WRuCoAl9 [R3]
functional: PBEsol
volume: 14 Å^3/atom

Co3AuIn5Sn3 [Cm]
functional: SevenNet-0 (machine-learned potential)
volume: 21 Å^3/atom

monoclinic Ga$_{4}$Al$_{2}$AsSb$_{5}$ [C2, #5], -1% biaxial strain parallel to (001)
functional: HSE06
volume: 28 Å^3/atom

CsZnCdBO3Cl2 [R3]
functional: PET-OMat-S+D3(BJ) (machine-learned potential)
volume: 25 Å^3/atom